First-principles data

SrSb2 (P21/m); DFT-r2SCAN; density of states within about 0.4 eV of the Fermi energy 0.221 states/eV per atom
ScZn2 (P63/mmc), point defect Sc_Zn^0 (12-fold site), 36-atom cell; DFT-PBEsol; density of states within about 0.4 eV of the Fermi energy 0.858 states/eV per atom
SrRu4Sb12 (Im-3), point defect As_Sb, 1 in 24; DFT-HSE06; density of states within about 0.4 eV of the Fermi energy 0.468 states/eV per atom
Ti3Mo2Al (P4/mmm); DFT-r2SCAN; density of states within about 0.4 eV of the Fermi energy 0.973 states/eV per atom